Calculated properties

## NbSn₄S₈Se₂ (P-3m1, no. 164), Sn-site Bi (next to 3 S and 3 Se), substituted fraction x = 1/16
SG4 results
density of states within about 0.4 eV of the Fermi level: 0.221 states/eV per atom

## (11-20)-oriented CsLiZrF₆ surface (P312, no. 149), thickness t = 5.5 Å
PBEsol results
theoretical band gap: 7.08 eV

## orthorhombic SrCuO₂, Sr-site Ag, substituted fraction x = 1/8
MACE-MPA-0 (machine-learned potential) results
substitution energy: 5.57 eV

## Mg₂IrInO₆ (R3, no. 146)
LDA results
remark: not the ground state; doubtful: the moment doesn't fit the electron count, so bands are partly filled on this k-mesh
largest spin moment on one atom: 1.029 μB

## IrRh₂Ni₅ (I4/mmm, no. 139), neutral antisite Ir on the Ni sublattice (next to 2 Ir, 6 Ni and 4 Rh), simulation box of 32 atoms
r2SCAN results
mean outward shift of the defect site's first shell of neighbours: 0.023 Å
largest shift of a host atom: 0.039 Å

## K2TiO3 (Cmcm)
vdW-DF3-opt2 results
theoretical widest gap near the Fermi level: 3.615 eV
theoretical gap between filled and empty levels: 3.615 eV

## scheelite-type SrMoO₄ (I4₁/a, no. 88), Sr-site In, substituted fraction x = 1/4
HSE06 results
theoretical widest gap near the Fermi level: 2.900 eV
theoretical gap between filled and empty levels: 0.747 eV
net spin moment of the cell: 1 μB
largest spin moment on one atom: 0.472 μB

## AlB₂ (P6/mmm, no. 191), Al-site Co, substituted fraction x = 1/18
PBEsol+SOC results
largest spin moment on one atom: 1.275 μB
largest orbital moment on one atom, in size: 0.048 μB